Task: estimate the DFT (r2SCAN) result for ScFe8In4 in I4/mmm.
Answer: bulk modulus 115 GPa

Task: estimate the DFT (r2SCAN) result for CoNi2Sn4 in C2/m.
Answer: bulk modulus 116 GPa

Task: estimate the r²SCAN+U result for MgCoO2 in P2_1/m.
Answer: bulk modulus 179 GPa

Task: estimate the DFT (r2SCAN) result for LaCo3SiB in P6/mmm.
Answer: bulk modulus 174 GPa

Task: estimate the DFT (r2SCAN) result for Mg4Pd3 in R-3.
Answer: bulk modulus 91 GPa

Task: estimate the DFT (r2SCAN) result for SrCa3O4 in R-3m.
Answer: bulk modulus 110 GPa

Task: estimate the DFT (r2SCAN) result for PbNb6S8 in P-3.
Answer: bulk modulus 106 GPa

Q: What does r²SCAN+U+rVV10 give for Gd3CuO6 in P-1?
A: The bulk modulus is 142 GPa.

Q: What does DFT (r2SCAN) give for AgAlGeTe4 in I-4?
A: The bulk modulus is 30 GPa.

Q: What does r²SCAN+U give for Cu2MoO5 in C2/m?
A: The bulk modulus is 64 GPa.

Q: What does DFT (r2SCAN) give for Nb2Pt3 in Immm?
A: The bulk modulus is 252 GPa.

Task: estimate the DFT (PBEsol) result for Co2(AsO4)Cl in P2_1/m.
Answer: bulk modulus 87 GPa